When the AgZn₃ (100) surface (P4̄m2) is calculated with r2SCAN, the γ_surf is 0.93 J m-2.